Simulation summary

formula; space group; system; functional; surface energy σ [J m-2]
MnRu15ZnGe15; R3; (02-21) face; r2SCAN; 1.72